Calculated properties

Cd4MgSe5 (I-4) by MACE-MPA-0 (machine-learned potential) -> mean atomic volume 29.6 A^3/atom